DFT results

According to rev-vdW-DF2, Li$_2$PdSb (F-43m) has a density of states within about 0.2 eV of the Fermi energy of 0.332 states/eV per atom and a mean Fermi velocity ⟨v$_F$⟩ of 7.747 10⁵ m/s. At the DFT (PBEsol) level, ScCoSi (P4/nmm) shows a density of states within about 0.2 eV of the Fermi energy of 0.664 states/eV per atom, a G$_{Hill}$ of 74.91 GPa, a Young's modulus E in the Hill approximation of 188.6 GPa, an elastic stiffness coefficient c$_{11}$ of 226.6 GPa, an elastic stiffness coefficient c$_{12}$ of 89.54 GPa and an elastic stiffness coefficient c$_{13}$ of 90.46 GPa. According to HSE03, gamma-molybdenum monocarbide (+2% (0001) biaxial strain) has a density of states within about 0.2 eV of the Fermi energy of 0.181 states/eV per atom, a mean Fermi velocity ⟨v$_F$⟩ of 6.030 10⁵ m/s, a strain energy of 21.41 meV/atom and a direction-averaged in-plane stress σ$_{ip}$ (positive for tension) of 16.01 GPa. At the SCAN level, Ti2Cu2InGa (P-6m2) (on the lattice of Ti2Pd2InGa) shows a density of states within about 0.2 eV of the Fermi energy of 0.786 states/eV per atom.